Calculations on TlLuSi2O7 [C2] with r2SCAN meta-GGA yield a net magnetization of 0.00 μ_B/atom.
With r2SCAN meta-GGA, we obtain for Ca3BiO [No. 221] (remark: the magnetic order is undecided) a net magnetization of 0.03 μ_B/atom.
With DFT (PBEsol), we obtain for La2Cu [No. 12] a net magnetization of 0.00 μ_B/atom.
Calculations on MgSc2S4 [No. 74] with HSE06 hybrid DFT yield a net magnetization of 0.00 μ_B/atom.
Calculations on NaCaC2 [Imm2] with r2SCAN meta-GGA yield a net magnetization of 0.00 μ_B/atom.
With r²SCAN+rVV10, we obtain for KVF6 [No. 148] a net magnetization of 0.00 μ_B/atom.
With HSE06 hybrid DFT, we obtain for RbLa2SbO2 [P-3m1] a net magnetization of 0.00 μ_B/atom.
Calculations on Rb2(NO2)I [No. 8] with r²SCAN+rVV10 yield a net magnetization of 0.00 μ_B/atom.
Calculations on Tl2InGaTe4 [I-42m] with r²SCAN+rVV10 yield a net magnetization of 0.00 μ_B/atom.
With DFT (PBE), we obtain for Th2Pt2Te [No. 139] a net magnetization of 0.00 μ_B/atom.
With r2SCAN meta-GGA, we obtain for Sr2SiS4 [No. 4] a net magnetization of 0.00 μ_B/atom.
With r2SCAN meta-GGA, we obtain for Dy2CuAs2 [P63/mmc] (remark: 4f moments left out) a net magnetization of 0.00 μ_B/atom.
With r2SCAN meta-GGA, we obtain for HgZrTeO6 [No. 149] a net magnetization of 0.00 μ_B/atom.
With r²SCAN+rVV10, we obtain for 36H-SiC [No. 156] a net magnetization of 0.00 μ_B/atom.
Calculations on Ta2FeH2 [No. 139] with r2SCAN meta-GGA yield a net magnetization of 0.00 μ_B/atom.
Calculations on ZrV2O6Br2 [No. 147] with r2SCAN meta-GGA yield a net magnetization of 0.00 μ_B/atom.
Calculations on MgHgCd [P4mm] with r2SCAN meta-GGA yield a net magnetization of 0.00 μ_B/atom.
Calculations on NbSeS [No. 164] with r²SCAN+rVV10 (remark: the magnetic order is undecided) yield a net magnetization of 0.28 μ_B/atom.
With r²SCAN+rVV10, we obtain for YCuSb2 [No. 129] a net magnetization of 0.00 μ_B/atom.
With r²SCAN+rVV10, we obtain for La2Th3Si3C [No. 193] (remark: the magnetic order is undecided) a net magnetization of 0.05 μ_B/atom.
Calculations on LaMgAl [No. 74] with r²SCAN+rVV10 yield a net magnetization of 0.00 μ_B/atom.
With r2SCAN meta-GGA, we obtain for BCl3 [No. 176] a net magnetization of 0.00 μ_B/atom.
Calculations on Mg2Os(CN)6 [Immm] with r²SCAN+rVV10 yield a net magnetization of 0.00 μ_B/atom.
With r2SCAN meta-GGA, we obtain for Na2Sn2O3 [C2] a net magnetization of 0.00 μ_B/atom.
Calculations on Cs2HfCl6 [P-3m1] with HSE06 hybrid DFT yield a net magnetization of 0.00 μ_B/atom.
Calculations on Ra2BaAu2 [No. 127] with r2SCAN meta-GGA yield a net magnetization of 0.00 μ_B/atom.
With r²SCAN+rVV10, we obtain for CaMgBr4 [No. 166] a net magnetization of 0.00 μ_B/atom.
With r2SCAN meta-GGA, we obtain for Ca(NH2)Br [No. 74] a net magnetization of 0.00 μ_B/atom.
Calculations on La5ZrIn2 [No. 123] with r²SCAN+rVV10 yield a net magnetization of 0.00 μ_B/atom.
With r2SCAN meta-GGA, we obtain for ScZn2Ga3 [P-3m1] a net magnetization of 0.00 μ_B/atom.
With r²SCAN+rVV10, we obtain for SbSiTe3 [No. 148] a net magnetization of 0.00 μ_B/atom.
Calculations on melilite-type Na2LiBe2F7 with r2SCAN meta-GGA yield a net magnetization of 0.00 μ_B/atom.